Computed values

Task: estimate the DFT (r2SCAN) result for an additional potassium atom in the amorphous Ru<sub>70</sub>Ta<sub>30</sub> matrix (inserted into the largest voids, then relaxed, average over sites) (remark: a learned potential made the glass).
Answer: Bader charge of K at its equilibrium site 0.53 e, K Bader volume at the local minimum 13.4 Å3, atomic magnetic moment of K at a local energy minimum 0 μB and d<sub>NN</sub> of K at its relaxed site 2.69 Å

Task: estimate the DFT (r2SCAN) result for an additional potassium atom in the amorphous Ir<sub>45</sub>Ta<sub>55</sub> matrix (inserted into the largest voids, then relaxed, average over sites) (remark: a learned potential made the glass).
Answer: electrons lost by K at the lowest-barrier hop's transition state (Bader analysis) 0.54 e, atoms-in-molecules (AIM) volume of K at the saddle of the easiest diffusion jump 13.9 Å3, K magmom at the transition state of the easiest hop 0 μB and distance between K and the closest neighboring atom at the saddle point of the lowest-barrier jump 2.65 Å